Simulation summary

DFT-LDA run on Cd2 Ru1 Zn4 (space group I4/mmm) (remark: doubtful: it includes the strain energy of another functional's geometry) finished: ΔE_mix vs. Fm-3m RuZn6 and Fm-3m RuCd6 = 71.45 meV atom⁻¹